DFT results

Within HSE, Ag2MnSiSe4 (space group Pmn21, #31) is found to have a calculated Eg (direct) of 1.98 eV and a calculated fundamental gap including spin–orbit effects of 1.97 eV.